AuAg$_2$Sn (space group P4/mmm), copper incorporated on the silver sublattice, on 1 of 16 sublattice sites by HSE06 (remark: doubtful: it includes the strain energy of another functional's geometry) → substitutional energy 0.15 eV
Ag2ZnAlF7 (space group Imma), Cd substituting for Ag (8-fold site), 1 in 8 by HSE06 (remark: doubtful: it includes the strain energy of another functional's geometry) → substitutional energy 0.13 eV